When LaPt5 (space group P6/mmm) is calculated with r2SCAN meta-GGA (remark: doubtful), the density of states N(E) averaged over approximately EF ± 0.2 eV is 0.691 states/eV per atom.
We ran LAK on In₂GaTl₂Sb₅ (space group Imm2, no. 44) (remark: doubtful) and found that its density of states N(E) averaged over approximately EF ± 0.2 eV is 0.020 states/eV per atom.